First-principles data

[MACE-MPA-0 (machine-learned potential)] Ca2Sc2Sb2P(100) surface (I4/mmm, tetragonal), 9.7 Å thick layer: surface energy = 0.65 J/m²
[DFT (LDA)] ZnInF6 (R-3), (11-20) surface, 13.2 Å film (remark: doubtful: it includes the strain energy of another functional's geometry): surface energy = 0.69 J/m²